Calculated properties

ordered Sn0.5Si0.5Pb2 (P3m1, No. 156), under 3 GPa pressure by PBE → change in volume -7.944 %
ordered Cd0.5Hg0.5S (P3m1, No. 156), uniaxial strain ∥ [0001]: +1% by PBEsol → volume 25 Å³/atom